Simulation summary

ScCuSe₂ in P3̄m1, No. 164 by r2SCAN -> enthalpy of formation -1.2 eV atom⁻¹
Mg₂YZn₄ in I4/mmm, No. 139 by vdW-DF3-opt2 -> enthalpy of formation -0.2 eV atom⁻¹
In₃PSb₂ in P3m1, No. 156 by r2SCAN -> enthalpy of formation -0.2 eV atom⁻¹
HfWPt4 in Pmmm by HSE06 -> enthalpy of formation -0.8 eV atom⁻¹
InAlNSb in R3m by r²SCAN+SOC (remark: doubtful: it includes the strain energy of another functional's geometry) -> enthalpy of formation 0.0 eV atom⁻¹
TiMo₂GaC₂ in P6₃/mmc, No. 194 by LDA -> enthalpy of formation -0.5 eV atom⁻¹
YInO3 in Pnma by r²SCAN+D3(BJ)-ATM -> enthalpy of formation -2.9 eV atom⁻¹
La₂SeF₂Cl₂ in R3̄m, No. 166 by r²SCAN+D4 (remark: doubtful: it includes the strain energy of another functional's geometry) -> enthalpy of formation -3.4 eV atom⁻¹
Hf₂ScN in P6₃/mmc, No. 194 by MS1 -> enthalpy of formation -0.9 eV atom⁻¹
SrPdSb in P6₃/mmc, No. 194 by BEEF-vdW -> enthalpy of formation -0.9 eV atom⁻¹
MgSiP₂ in Cm, No. 8 by PET-MAD-S 1.6 (machine-learned potential) -> enthalpy of formation -0.5 eV atom⁻¹
Cu₂HgSiSeTe₃ in Cm, No. 8 by r²SCAN+SOC (remark: doubtful: it includes the strain energy of another functional's geometry) -> enthalpy of formation -0.2 eV atom⁻¹
K₃Rh₃Te₅Se in Cm, No. 8 by r2SCAN -> enthalpy of formation -0.7 eV atom⁻¹
Li₂TaNbO₆ in P1, No. 1 by r²SCAN+D3(BJ) -> enthalpy of formation -2.8 eV atom⁻¹
MgZn3Se4 in P-43m by PBEsol -> enthalpy of formation -0.8 eV atom⁻¹
BaCu₂S₂ in P3̄m1, No. 164 by mBEEF -> enthalpy of formation -1.0 eV atom⁻¹